{"compound": "Ta2MnRu(1 1 0) surface", "space_group": "P4/mmm", "system": "thickness t = 6.5 Å", "method": "PBEsol", "surface energy [J/m²]": 2.79}
{"compound": "CaZn", "space_group": "Pm-3m", "system": "(110) surface, 20.4 Å film", "method": "SevenNet-0 (machine-learned potential)", "surface energy [J/m²]": 0.49}
{"compound": "Ga2V2O7(1 1 0) surface", "space_group": "C2/m", "system": "thickness t = 14.6 Å", "method": "r2SCAN", "surface energy [J/m²]": 0.78}
{"compound": "V3GaC(1 1 0) surface", "space_group": "Cmcm", "system": "thickness t = 5.7 Å", "method": "r2SCAN", "surface energy [J/m²]": 2.88}
{"compound": "CaScPt2Al", "space_group": "I-4m2", "system": "(100) surface, 12.5 Å film", "method": "r2SCAN", "surface energy [J/m²]": 1.19}
{"compound": "Ta2WCu(1 1 0) surface", "space_group": "P4/mmm", "system": "thickness t = 4.6 Å", "method": "HSE06", "remark": "doubtful: it includes the strain energy of another functional's geometry", "surface energy [J/m²]": 2.56}
{"compound": "MgCdTe2", "space_group": "C2/m", "system": "(010) surface, 6.3 Å film", "method": "MS-B86bl", "remark": "doubtful: it includes the strain energy of another functional's geometry", "surface energy [J/m²]": 0.45}
{"compound": "alpha-ZrSi(1 1 0) surface", "system": "thickness t = 6.6 Å", "method": "r2SCAN", "surface energy [J/m²]": 1.87}
{"compound": "ScAgGe(10-10) surface", "space_group": "P-62m", "system": "thickness t = 19.7 Å", "method": "r2SCAN", "surface energy [J/m²]": 1.42}
{"compound": "Ti2Pd2In(1 0 0) surface", "space_group": "P4/mbm", "system": "thickness t = 11.0 Å", "method": "LDA", "remark": "doubtful: it includes the strain energy of another functional's geometry", "surface energy [J/m²]": 2.19}
{"compound": "Mg4Zr5(1 0 0) surface", "space_group": "I4/mmm", "system": "thickness t = 4.7 Å", "method": "LDA", "remark": "doubtful: it includes the strain energy of another functional's geometry", "surface energy [J/m²]": 1.63}
{"compound": "Ni2ZnAl2(0001) surface", "space_group": "P-3m1", "system": "thickness t = 9.7 Å", "method": "r2SCAN", "surface energy [J/m²]": 1.77}
{"compound": "Ag2Al(1 0 0) surface", "space_group": "C2/m", "system": "thickness t = 14.8 Å", "method": "PET-OMat-S (machine-learned potential)", "surface energy [J/m²]": 0.87}
{"compound": "In2GaP2As(1 0 0) surface", "space_group": "I-4m2", "system": "thickness t = 6.1 Å", "method": "HSE06", "surface energy [J/m²]": 0.70}
{"compound": "Ir8Rh(1 0 0) surface", "space_group": "I4/mmm", "system": "thickness t = 4.1 Å", "method": "PBEsol", "surface energy [J/m²]": 3.37}
{"compound": "YCuBi2(1 0 0) surface", "space_group": "P4/nmm", "system": "thickness t = 6.7 Å", "method": "r2SCAN+D3(BJ)", "surface energy [J/m²]": 0.93}
{"compound": "KMg2Cd2As3(11-20) surface", "space_group": "R-3m", "system": "thickness t = 11.0 Å", "method": "SOGGA", "remark": "doubtful: it includes the strain energy of another functional's geometry", "surface energy [J/m²]": 0.53}
{"compound": "BaSn3(0001) surface", "space_group": "P6_3/mmc", "system": "thickness t = 8.1 Å", "method": "PBEsol", "surface energy [J/m²]": 0.56}
{"compound": "Sr2Ag6Sn(10-10) surface", "space_group": "P-3m1", "system": "thickness t = 10.3 Å", "method": "HSE06", "remark": "doubtful: it includes the strain energy of another functional's geometry", "surface energy [J/m²]": 0.63}
{"compound": "TaPtCuZn(1 1 0) surface", "space_group": "F-43m", "system": "thickness t = 13.0 Å", "method": "r2SCAN", "surface energy [J/m²]": 1.99}
{"compound": "ScSb(11-20) surface", "space_group": "P6_3/mmc", "system": "thickness t = 8.2 Å", "method": "mBEEF", "remark": "doubtful: it includes the strain energy of another functional's geometry", "surface energy [J/m²]": 0.97}
{"compound": "TaNbCN", "space_group": "P3m1", "system": "(11-20) surface, 7.4 Å film", "method": "PBEsol", "surface energy [J/m²]": 3.07}
{"compound": "SrCuP", "space_group": "P-6m2", "system": "(11-20) surface, 10.1 Å film", "method": "r2SCAN+SOC", "remark": "doubtful: it includes the strain energy of another functional's geometry", "surface energy [J/m²]": 0.99}
{"compound": "Y6Bi5Te(0 1 0) surface", "space_group": "C2/m", "system": "thickness t = 19.8 Å", "method": "r2SCAN+D3(BJ)", "surface energy [J/m²]": 1.25}